| Crystal | Symmetry | System | Theory | Calculated band gap [eV] |
|---|---|---|---|---|
| Heusler AlCo2Zr(110) surface | - | 6.4 Å thin film | HSE06 | 0.00 |
| Fe2La3N3P2(100) surface | I4/mmm | 3.8 Å thin film | HISS | 0.00 |
| TaRu5Si4 | P4/mmm | (110) surface, 4.1 Å film | HSE06 | 0.00 |
| Cu3Ag2Pt | Pmmm | - | r²SCAN | 0.00 |
| Rb2TeO2F4 | - | (110) film, about 10 Å thick ({10-10} on the underlying hexagonal axes), with Tl for the outermost Rb | HSE06 | 4.53 |
| YTaGe | P4/nmm | (100) surface, 8.0 Å film | HSEsol+SOC | 0.00 |
| MgScCu2Ga2 | P-3m1 | (11-20) surface, 8.5 Å film | HSE06 | 0.00 |
| PdZn3 | I4/mmm | (100) surface, 9.2 Å film | HSE06 | 0.00 |
| ordered Al0.5In0.5 | Pmma | - | HSE06 | 0.00 |
| InPd2Zr | - | slab model of the (110) surface, thickness of about 7 Å, with substitution of the outermost In by Pb | r²SCAN | 0.00 |
| In2CdGeN4 | I-42m | - | HSEsol | 1.27 |
| Mn4HfAs2(001) surface | P42/mnm | 9.4 Å thin film | HSE06 | 0.00 |
| CaSrNF | R3m | - | PBEsol | 1.83 |
| RbNiInCl6 | P312 | (11-20) surface, 9.5 Å film | HSE06 | 3.88 |
| Ga2Ir2LaSr(11-20) surface | P-3m1 | 6.4 Å thin film | r²SCAN | 0.00 |
| Pu4SO3F4 | I-42m | - | PBEsol+U | 2.11 |
| Ru2ZrSi2 | I4/mmm | - | r²SCAN | 0.00 |
| RbK4F5 | C2/m | (010) surface, 7.6 Å film | HSE06 | 6.28 |
| InZnAsTe(11-20) surface | R3m | 10.7 Å thin film | HSEsol+SOC | 1.35 |
| W2Mo9 | C2/m | - | r²SCAN | 0.00 |
| Co2Sc3Si4(010) surface | C2/m | 7.8 Å thin film | r²SCAN | 0.00 |
| AlIn3N3P(11-20) surface | P3m1 | 7.1 Å thin film | r²SCAN | 0.80 |
| HfAuCuIn | - | (110) film, about 9 Å thick, with Ni for the outermost Cu | HSE06 | 0.00 |
| CdPb2SSe2 | C2 | - | HSE06 | 0.90 |